Simulation summary

Crystal	System	Theory	Remark	ΔΔE_TS (covered − clean, each vs. gas phase) [eV]
reaction Rh(acac)(cod)* → Rh(acac)* + cod* on Rh(111) precovered with 10.2 Si per nm²	1.57 nm² cell, acac: acetylacetonate, cod: 1,5-cyclooctadiene	RPBE//rev-vdW-DF2	the barrier may be far too high, as the path may not begin at the reactant's lowest pose; the surface itself rearranges; the clean surface's value is doubtful; only an estimate, as no saddle converged; it binds differently on the clean surface	-2.12